{"compound": "Fr2RbRuF6", "space_group": "Fm-3m", "method": "r2SCAN", "nearest-neighbour Ru–F distance [angstrom]": 2.01, "nearest-neighbour Rb–F distance [angstrom]": 2.67, "nearest-neighbour Fr–F distance [angstrom]": 3.33}
{"compound": "CrPbF4", "space_group": "No. 140", "method": "r²SCAN+U", "nearest-neighbour Cr–F distance [angstrom]": 1.97, "nearest-neighbour Pb–F distance [angstrom]": 2.54}
{"compound": "CaMg2Zn10", "space_group": "Fmmm", "method": "r2SCAN", "Zn–Zn nearest-neighbor distance [angstrom]": 2.57, "nearest-neighbour Mg–Zn distance [angstrom]": 2.69, "nearest-neighbour Ca–Zn distance [angstrom]": 3.17}
{"compound": "Mg2Ag5Ga4", "space_group": "P-1", "method": "r2SCAN", "Ga–Ga nearest-neighbor distance [angstrom]": 2.57, "nearest-neighbour Ag–Ga distance [angstrom]": 2.59, "nearest-neighbour Mg–Ag distance [angstrom]": 2.78}
{"compound": "CuPtMg2", "space_group": "No. 47", "method": "r2SCAN", "nearest-neighbour Mg–Pt distance [angstrom]": 2.72, "nearest-neighbour Mg–Cu distance [angstrom]": 2.73}
{"compound": "Bi3La6SbSe2", "space_group": "No. 12", "method": "r²SCAN+rVV10", "nearest-neighbour La–Se distance [angstrom]": 3.15, "nearest-neighbour La–Sb distance [angstrom]": 3.20, "nearest-neighbour La–Bi distance [angstrom]": 3.24}
{"compound": "Tl4PuSe4", "space_group": "C2/m", "method": "r²SCAN+rVV10", "nearest-neighbour Pu–Se distance [angstrom]": 2.80, "nearest-neighbour Tl–Se distance [angstrom]": 2.99}
{"compound": "CaRhB4", "space_group": "Cmmm", "method": "r2SCAN", "B–B nearest-neighbor distance [angstrom]": 1.70, "nearest-neighbour Rh–B distance [angstrom]": 2.24, "nearest-neighbour Ca–B distance [angstrom]": 2.64}
{"compound": "Ru5Nb2SiB2", "space_group": "No. 127", "method": "r2SCAN", "nearest-neighbour Ru–B distance [angstrom]": 2.18, "nearest-neighbour Ru–Si distance [angstrom]": 2.52, "nearest-neighbour Nb–B distance [angstrom]": 2.59}
{"compound": "TiTa2Ge2", "space_group": "P4/mbm", "method": "r2SCAN", "Ge–Ge nearest-neighbor distance [angstrom]": 2.55, "nearest-neighbour Ta–Ge distance [angstrom]": 2.60, "nearest-neighbour Ti–Ge distance [angstrom]": 2.63}
{"compound": "Zr13Zn2", "space_group": "P-1", "method": "r2SCAN", "nearest-neighbour Zr–Zn distance [angstrom]": 2.76, "Zr–Zr nearest-neighbor distance [angstrom]": 2.87}
{"compound": "Zn8Fe4Hf", "space_group": "No. 139", "method": "r2SCAN", "nearest-neighbour Fe–Zn distance [angstrom]": 2.49, "nearest-neighbour Hf–Zn distance [angstrom]": 2.89}
{"compound": "SnPd7Si2", "space_group": "No. 139", "method": "r2SCAN", "nearest-neighbour Pd–Si distance [angstrom]": 2.42, "nearest-neighbour Pd–Sn distance [angstrom]": 2.81}
{"compound": "ordered TaTe0.5Se1.5", "space_group": "No. 187", "method": "r²SCAN+rVV10", "nearest-neighbour Ta–Se distance [angstrom]": 2.61, "nearest-neighbour Ta–Te distance [angstrom]": 2.77}
{"compound": "Cu2CoLa4", "space_group": "No. 12", "method": "r2SCAN", "Cu–Cu nearest-neighbor distance [angstrom]": 2.59, "nearest-neighbour La–Co distance [angstrom]": 2.62}
{"compound": "K2AgCu3F12", "space_group": "Cm", "method": "r2SCAN", "nearest-neighbour Cu–F distance [angstrom]": 1.83, "nearest-neighbour Ag–F distance [angstrom]": 2.11, "nearest-neighbour K–F distance [angstrom]": 2.50}
{"compound": "MnLiF5", "space_group": "No. 59", "method": "r²SCAN+U", "nearest-neighbour Mn–F distance [angstrom]": 1.78, "nearest-neighbour Li–F distance [angstrom]": 1.87}
{"compound": "RbNpF6", "space_group": "R-3", "method": "r²SCAN+U", "nearest-neighbour Np–F distance [angstrom]": 2.07, "nearest-neighbour Rb–F distance [angstrom]": 2.95}
{"compound": "BiCeLi2S4", "space_group": "No. 10", "method": "r2SCAN", "nearest-neighbour Li–S distance [angstrom]": 2.76, "nearest-neighbour Bi–S distance [angstrom]": 2.82, "nearest-neighbour Ce–S distance [angstrom]": 2.84}
{"compound": "NpTlK2Se4", "space_group": "No. 10", "method": "r²SCAN+rVV10", "nearest-neighbour Np–Se distance [angstrom]": 2.89, "nearest-neighbour Tl–Se distance [angstrom]": 2.92, "nearest-neighbour K–Se distance [angstrom]": 3.24}
{"compound": "CrNiRu3", "space_group": "P21/m", "method": "r2SCAN", "nearest-neighbour Ni–Ru distance [angstrom]": 2.54, "Ru–Ru nearest-neighbor distance [angstrom]": 2.57, "nearest-neighbour Cr–Ru distance [angstrom]": 2.58}
{"compound": "Zn2Ag3Sc4", "space_group": "No. 12", "method": "r2SCAN", "nearest-neighbour Ag–Zn distance [angstrom]": 2.76, "nearest-neighbour Sc–Ag distance [angstrom]": 2.83}
{"compound": "IrPtB", "space_group": "P21/m", "method": "r2SCAN", "nearest-neighbour Ir–B distance [angstrom]": 2.10, "nearest-neighbour Pt–B distance [angstrom]": 2.19}
{"compound": "C13H6O4S5", "space_group": "No. 8", "method": "r²SCAN+rVV10", "nearest-neighbour C–H distance [angstrom]": 1.08, "nearest-neighbour C–O distance [angstrom]": 1.22, "C–C nearest-neighbor distance [angstrom]": 1.37, "nearest-neighbour C–S distance [angstrom]": 1.65}